pristine Ta(110), surface Ta atom (bonded to 10 Ta, and to 2 O of the adsorbate; 0.1 Å above the adsorbate-free surface's top heavy atom) beside reacted O2 (split into 2 × O (on Ta)), surface coverage 0.81 nm⁻²
functional: PBEsol ΔSCF on r²SCAN+rVV10 geometries
remark: other products may be lower
Ta 4f7/2 core-level binding energy relative to EF (calibrated against one experimental peak): 22.62 eV
Ta 4f7/2 CLS relative to the substrate component: 1.05 eV

pristine (-111) facet of m-HfO2, Ta atom (bonded to 5 N, and to O of the surface) of intact adsorbed Ta(NMe2)5, surface coverage 0.76 nm⁻²
functional: r²SCAN ΔSCF on r²SCAN+rVV10 geometries
remark: its lab check passed, but had no case like this; partly dissociated, with a bond stretched by over 18%; its calibration, in a metal, may not carry over; less sure for a transition metal in a compound
BE(Ta 4f7/2) relative to E_vac of the surface prior to adsorption (single-line experimental calibration): 30.39 eV

bare cubic TaN(100), distorted, surface Ta atom (bonded to 5 N, and to N of the adsorbate; 0.6 Å below the adsorbate-free surface's top heavy atom; one of 3 alike) beside reacted Sn(NMe2)4 (split into C6H18N3Sn (on Ta) and C2H6N (on Ta)), coverage 0.65 per nm²
functional: RPBE ΔSCF on r²SCAN+rVV10 geometries
remark: its lab check passed, but had no case like this; the thin slab distorts; the surface is metastable, as it has a lower form; the slab is probably too thin, so it may be 0.4 eV off; its calibration, in a metal, may not carry over; other products may be lower
Ta 4f7/2 core-level binding energy relative to EF (calibrated against one experimental peak): 23.86 eV

α-cristobalite SiO2(101) with 4.9 single silanols per nm², Ta atom (in C8H24N4O3Ta; bonded to 4 N and O, and to O of the surface) of the adsorbed product of the step O-Ta(NMe2)4* + O3 → O-Ta(NMe2)3(NMeCH2-OOOH)* (earlier: Ta(NMe2)5 binds at O-H and loses NMe2 as HNMe2), coverage 0.61 per nm²
functional: PBEsol ΔSCF on r²SCAN+rVV10 geometries
remark: its lab check passed, but had no case like this; its calibration, in a metal, may not carry over; the product may have lower forms; less sure for a transition metal in a compound
BE(Ta 4f7/2) relative to E_vac of the surface prior to adsorption (single-line experimental calibration): 30.08 eV

hydroxylated (0001) surface of hexagonal La2O3 with 10.0 OH groups per nm², Ta atom (in Cl4Ta; bonded to 4 Cl, and to O of the surface) of the adsorbed product of the step O-H* + TaCl5 → O-TaCl4* + HCl, surface coverage 0.83 nm⁻²
functional: r²SCAN ΔSCF on r²SCAN+rVV10 geometries
remark: its lab check passed, but had no case like this; one of several forms of this termination; the surface is metastable, as it has a lower form; its calibration, in a metal, may not carry over; the product may have lower forms; a little less sure, as it converged slowly; less sure for a transition metal in a compound
BE(Ta 4f7/2) relative to E_vac of the surface prior to adsorption (single-line experimental calibration): 31.07 eV

pristine Mo(110), Ta atom (bonded to 4 N, and to Mo of the surface) of intact adsorbed Ta(NtBu)(NEt2)3, surface coverage 0.65 nm⁻²
functional: RPBE ΔSCF on r²SCAN+rVV10 geometries
remark: its lab check passed, but had no case like this; its calibration, in a metal, may not carry over; less sure for a transition metal in a compound
Ta 4f7/2 core-level binding energy relative to EF (calibrated against one experimental peak): 23.24 eV